{"compound": "elementary step CH₃C(CH₂)C(C)CH₂* + O* → CH₂C(C)C(CH₂)CH₂* + OH* on Ru(10-15)", "method": "rev-vdW-DF2", "remark": "this method missed its lab check; the barrier may be too low, as DFT didn't follow the whole path", "E_act vs. separately adsorbed reactants [eV]": 1.69}
{"compound": "reaction Mo(EtCp)2* + H* → Mo(EtCp)* + EtCpH* on Mo(110)", "system": "EtCpH: 1-ethylcyclopentadiene", "method": "RPBE//rev-vdW-DF2", "remark": "the saddle is only one stage's, and another may be higher; DFT didn't follow the whole path", "E_act vs. separately adsorbed reactants [eV]": 1.43}